Calculated properties

With r²SCAN+rVV10, we obtain for an unsupported 8-cation-layer HfO₂ (100) slab cleaved from the tetragonal P42/nmc phase (Miller indices referred to a 3.6 × 3.6 × 5.2 Å cell, 4 H₂O adsorbed per 37 Å² surface cell on each side) (remark: not checked against measurements; it may have no barrier to the lower form; some molecules are loosely bound and turn easily; sensitive to the arrangement of H; only metastable; the k-mesh can miss a band edge) an ionization potential (IP) at the face with the higher vacuum level of 7.26 eV, an E_vac − E_VBM at the surface with the lower E_vac of 6.68 eV, an electron affinity (E_vac − EC), higher-E_vac face of 2.35 eV, an electron affinity Eea of the termination with the lower vacuum energy of 1.77 eV and a theoretical energy band gap (counting any surface states) of 4.91 eV.
With one-shot HSE06 on r²SCAN+rVV10 orbitals and geometries, we obtain for a free-standing (101) slab of polar orthorhombic (Pca21) ZrO₂ with 12 cation layers (bulk polarization along c, pristine surfaces, named by the polarization of the unrelaxed slab) (remark: not checked against measurements; the film left that phase as it relaxed, and what it became depends on the search; the k-mesh can miss a band edge) an ionisation energy of the positively polarised face of 7.17 eV, an ionization energy of the negative polar surface of 7.16 eV, an electron affinity χ of the positively poled surface of 1.96 eV, a χ (P⁻ surface) of 1.96 eV and a theoretical energy band gap (counting any surface states) of 5.20 eV.
With r²SCAN+rVV10, we obtain for a free-standing (-101) film of 6 cation layers cut from monoclinic (P21/c) Hf0.5Zr0.5O2 (Hf and Zr in alternate planes, bare) (remark: not checked against measurements; the k-mesh can miss a band edge) an ionization energy averaged over both surfaces of 6.79 eV, an average electron affinity (EA) of the top and bottom surfaces of 2.20 eV and a theoretical energy band gap (counting any surface states) of 4.59 eV.